Compound, Space group, Case, Theory, Remark, Result
Sn3O4, P21/c, +1.5% uniaxial strain along [001], r²SCAN+rVV10, -, directionally averaged hole effective mass (harmonic mean) 2.074 m₀; strain energy Es 0.969 meV atom⁻¹; σ_uniaxial (tensile > 0) 1.376 GPa
C4H4N8, P21/c, -, rVV10, doubtful, directionally averaged hole effective mass (harmonic mean) 3.442 m₀